Simulation summary

We ran harmonic transition-state theory on optB88-vdW//rev-vdW-DF2 on the reaction CH3CH2CH2CH3* → CH3CH2CH2CH2* + H* on Ru(0001) (remark: the same calculation in rev-vdW-DF2 missed its lab check on barriers) and found that its log10(k_f/s⁻¹) at 200 °C is 5.7, its log10(k_f/s⁻¹) at 300 °C is 6.9, its log10(k_f/s⁻¹) at 400 °C is 7.7, its common logarithm of the rate constant of the back reaction in s⁻¹ per site, at 300 °C and unit coverages is 6.2 and its reactive sticking coefficient at 300 °C (log10) is -3.5.
When the reaction Mo(C6H6)(CO)3* → Mo(cyclo[CCHCHCHCHCH])(CO)3* + H* on Mo(110) is calculated with harmonic transition-state theory on r2SCAN+rVV10//rev-vdW-DF2 (remark: the same calculation in rev-vdW-DF2 missed its lab check on barriers; it probably has a faster way to split), the log10(k_f/s⁻¹) at 200 °C is 3.1, the log10(k_f/s⁻¹) at 300 °C is 5.2, the log10(k_f/s⁻¹) at 400 °C is 6.6, the common logarithm of the rate constant of the back reaction in s⁻¹ per site, at 300 °C and unit coverages is 0.0 and the reactive sticking coefficient at 300 °C (log10) is 0.0.